CoTaB$_2$ (Pnma)
functional: DFT (r2SCAN)
plasma frequency: 1.98 eV
rms Fermi velocity: 2.23 ×10⁵ m/s
resistivity times mean free path: 29.9 ×10⁻¹⁶ Ω m²
lowest plasma frequency: 1.83 eV
highest plasma frequency: 2.07 eV
resistivity times mean free path along best axis: 27.2 ×10⁻¹⁶ Ω m²